First-principles data

the O adatom on the Si-terminated TaSi2(10-12) surface (1.0 O/nm², most stable site) was studied in rev-vdW-DF2, where its maximal displacement magnitude among host atoms equals 0.74 angstrom and its lattice distortion energy of the host equals 0.48 eV. Within rev-vdW-DF2, subsurface C interstitial in Pd(100) (most stable subsurface site within 2.15 Å of the surface, 1.6 C per nm²) is found to have a maximal displacement magnitude among host atoms of 0.20 angstrom and a lattice distortion energy of the host of 0.27 eV. Within rev-vdW-DF2, atomic O on the Si-terminated NiSi2(111) surface (the most weakly bound atom of an adsorbed layer of 5.9 O atoms/nm² (3 per cell), with the others left on the surface, most stable site) (remark: the layer reconstructs the surface, and other reconstructions may be lower; metastable, as a structure with a displaced host atom lies lower) is found to have a max. host atom displacement (combined effect of all O in the cell) of 1.34 angstrom and a total host strain energy E_strain from all O atoms in the cell of 2.05 eV. subsurface B interstitial in Cu(111) (energetically most favourable site 2.15–4.3 Å into the slab, at 2.0 B atoms per square nanometre) was studied in rev-vdW-DF2, where its maximal displacement magnitude among host atoms equals 0.22 angstrom and its lattice distortion energy of the host equals 0.60 eV. interstitial P in the subsurface of Si-terminated CoSi2(111) (most stable subsurface site within 2.58 Å of the surface, 2.0 P per nm²) was studied in rev-vdW-DF2 (remark: metastable, as a structure with a displaced host atom lies over 1 eV lower), where its maximal displacement magnitude among host atoms equals 0.53 angstrom and its lattice distortion energy of the host equals 1.52 eV. the saddle point for O migration into the Al/Ir-terminated (110) surface of IrAl (weakest-bound O_ads of 5 per cell (9.8 atoms nm⁻²), between its minimum-energy sites on the surface and in the first 2.15 Å below, coadsorbates staying on the surface) was studied in rev-vdW-DF2 (remark: the saddle leads to a state with another adatom moved), where its max. host atom displacement (combined effect of all O in the cell) equals 1.26 angstrom and its total host strain energy E_strain from all O atoms in the cell equals 3.97 eV. Within rev-vdW-DF2, interstitial Si in the subsurface of Al-terminated Al3Ta(110) (energetically most favourable site 2.15–5 Å into the slab, at 1.4 Si atoms per square nanometre) (remark: metastable, as a structure with a displaced host atom lies over 1 eV lower) is found to have a maximal displacement magnitude among host atoms of 1.11 angstrom and a lattice distortion energy of the host of 3.62 eV. the transition state for diffusion of F into the Si-terminated tetragonal MoSi2(112) surface (fluorine coverage 1.2 nm⁻², connecting the most favorable sites at most 2.15 Å and 2.15–4.3 Å beneath the surface) was studied in rev-vdW-DF2, where its maximal displacement magnitude among host atoms equals 0.69 angstrom and its lattice distortion energy of the host equals 2.79 eV. atomic O on the ferromagnetic Ni(111) surface (2.1 O/nm², most stable site) was studied in rev-vdW-DF2, where its maximal displacement magnitude among host atoms equals 0.10 angstrom and its lattice distortion energy of the host equals 0.11 eV. the transition state for diffusion of H into the Si-terminated MnP-type RhSi(011) surface (axes b < a < c, 1.3 H atoms/nm², between its most stable site up to 2.15 Å deep and that 2.15 to 4.3 Å deep) was studied in rev-vdW-DF2, where its maximal displacement magnitude among host atoms equals 0.25 angstrom and its lattice distortion energy of the host equals 0.34 eV. Within rev-vdW-DF2, the transition state for diffusion of F into the Si-terminated C54-TiSi2(111) surface (axes a < b < c, the most weakly bound atom of an adsorbed layer of 10.3 F atoms/nm² (7 per cell), with the others left on the surface, between its most stable site on the surface and that up to 2.15 Å deep) (remark: the clean surface is partly reconstructed; the layer reconstructs the surface, and other reconstructions may be lower; a whole plane shifted sideways, so it may depend on the slab's size; the saddle leads to a state with a displaced host atom) is found to have a max. host atom displacement (combined effect of all F in the cell) of 2.90 angstrom and a total host strain energy E_strain from all F atoms in the cell of 5.72 eV. Within rev-vdW-DF2, the transition state for diffusion of C into the Ir(111) surface (1.7 C atoms/nm², between its most stable site up to 2.15 Å deep and that 2.15 to 4.3 Å deep) is found to have a maximal displacement magnitude among host atoms of 0.26 angstrom and a lattice distortion energy of the host of 1.77 eV. Within rev-vdW-DF2, atomic F on the Ni/Si-terminated NiSi(111) surface (axes b < a < c, the most weakly bound atom of an adsorbed layer of 10.4 F atoms/nm² (8 per cell), with the others left on the surface, most stable site) (remark: metastable, as a structure with a displaced host atom lies lower) is found to have a max. host atom displacement (combined effect of all F in the cell) of 0.48 angstrom and a total host strain energy E_strain from all F atoms in the cell of 1.70 eV. an adsorbed Cl atom on RhAl(110) with mixed Al–Rh termination (1.3 Cl/nm², most stable site) was studied in rev-vdW-DF2, where its maximal displacement magnitude among host atoms equals 0.10 angstrom and its lattice distortion energy of the host equals 0.13 eV. Within rev-vdW-DF2, atomic H on the Si-terminated IrSi(011) surface (axes b < a < c, the most weakly bound atom of an adsorbed layer of 10.2 H atoms/nm² (8 per cell), with the others left on the surface, most stable site) is found to have a max. host atom displacement (combined effect of all H in the cell) of 0.33 angstrom and a total host strain energy E_strain from all H atoms in the cell of 0.75 eV. Within rev-vdW-DF2, the saddle point for N migration into the Al/Sc-terminated (111) surface of Al3Sc (weakest-bound N_ads of 4 per cell (4.6 atoms nm⁻²), between its minimum-energy sites on the surface and in the first 2.15 Å below, coadsorbates staying on the surface) is found to have a max. host atom displacement (combined effect of all N in the cell) of 1.12 angstrom and a total host strain energy E_strain from all N atoms in the cell of 1.53 eV. Within rev-vdW-DF2, atomic H on the Al-terminated γ-TiAl(110) surface (indices of the four-atom cell, 1.5 H atoms/nm², most stable site) is found to have a maximal displacement magnitude among host atoms of 0.12 angstrom and a lattice distortion energy of the host of 0.05 eV. atomic O on the Ru/Si-terminated CsCl-type RuSi(110) surface (1.4 O/nm², most stable site) was studied in rev-vdW-DF2, where its maximal displacement magnitude among host atoms equals 0.96 angstrom and its lattice distortion energy of the host equals 1.12 eV. Within rev-vdW-DF2, the activated complex for hydrogen diffusion into the scandium-terminated (010) face of ScSi (axes c < a < b, 1.7 H atoms/nm², between its most stable site up to 2.15 Å deep and that 2.15 to 4.3 Å deep) (remark: run without spin, though it may be magnetic) is found to have a maximal displacement magnitude among host atoms of 0.15 angstrom and a lattice distortion energy of the host of 0.12 eV. the transition state for O penetration into the Ta(110) surface (oxygen coverage 1.6 nm⁻², connecting the most favorable sites at most 2.15 Å and 2.15–4.3 Å beneath the surface) was studied in rev-vdW-DF2, where its maximal displacement magnitude among host atoms equals 0.38 angstrom and its lattice distortion energy of the host equals 1.15 eV. Within rev-vdW-DF2, H at a subsurface interstitial site of the Co/Si-terminated CoSi(100) surface (most stable subsurface site within 2.15 Å of the surface, 1.3 H per nm²) is found to have a maximal displacement magnitude among host atoms of 0.10 angstrom and a lattice distortion energy of the host of 0.16 eV. Within rev-vdW-DF2, subsurface interstitial H under the Ni-terminated δ-Ni2Si(100) surface (axes b < a < c, 1.9 H atoms/nm², most stable site 2.15 to 4.3 Å deep) is found to have a maximal displacement magnitude among host atoms of 0.15 angstrom and a lattice distortion energy of the host of 0.13 eV. Within rev-vdW-DF2, an adsorbed Cl atom on the Pt(111) surface (2.1 Cl/nm², most stable site) is found to have a maximal displacement magnitude among host atoms of 0.09 angstrom and a lattice distortion energy of the host of 0.15 eV. the saddle point for O migration into the Al/Ni-terminated (110) surface of NiAl (weakest-bound O_ads of 7 per cell (10.0 atoms nm⁻²), between its minimum-energy sites on the surface and in the first 2.15 Å below, coadsorbates staying on the surface) was studied in rev-vdW-DF2 (remark: the saddle leads to a state with another adatom moved), where its max. host atom displacement (combined effect of all O in the cell) equals 1.48 angstrom and its total host strain energy E_strain from all O atoms in the cell equals 5.95 eV.